{"formula": "Si-doped AlAs (F-43m, 3.4×10²⁰ cm⁻³, 1.56% of Al sites substituted)", "case": "non-SOC calculation, ordered array of neutral impurities, host at its undoped r2SCAN lattice constants", "xc": "HSE06 on r2SCAN geometries", "remark": "this method missed its lab check", "Fermi energy EF above the valence-band maximum (VBM) [eV]": 2.264, "electron optical mass [m₀]": 0.376, "bare plasma frequency ωp [eV]": 1.12}
{"formula": "cubic Ga1 P1", "sg": "F-43m", "case": "Cu_Ga substitutional defect at a 30° Shockley partial with P core, Burgers vector 1/6⟨112⟩, line along ⟨110⟩, glide plane (111), core structure: glide set, with its core atoms paired along the line, one defect per 15.4 Å of line", "xc": "dielectric-dependent r2SCAN hybrid on r2SCAN geometries", "remark": "the same calculation in r2SCAN missed its lab check in Si; includes the potential of a charged line, which depends on the cell", "defect–dislocation binding energy for q = -2, positive for attraction [eV]": 0.74}